Computed values

Within r2SCAN+U, CaMoO$_3$ (No. 14) is found to have a largest altermagnetic splitting of 0.36 eV, a mean altermagnetic splitting of 0.069 eV and a lead of the best altermagnetic order over the best other of 8.9 meV per magnetic atom.